DFT results

Zr2MoTiSi4 [No. 6] was studied in MACE-MPA-0 (machine-learned potential), where its cell volume per atom equals 16.1 Å3/atom.
CaNiAg [No. 74] was studied in HSE06, where its D(E) averaged from about 0.2 eV below to about 0.2 eV above EF equals 0.336 states/eV per atom.
Within SevenNet-l3i5 (machine-learned potential), BaAuZn2Sn [No. 107] is found to have an elastic stiffness coefficient c44 of 12.03 GPa, a ν_VRH of 0.397, a polycrystalline P-wave velocity of 2.848 km/s, a shear sound speed (polycrystalline) of 1.177 km/s and an elastic Debye temperature θD of 135.2 K.
Within AM05, Mg3La3Cu2AuZn3 [No. 44] is found to have a D(E) averaged from about 0.4 eV below to about 0.4 eV above EF of 0.548 states/eV per atom.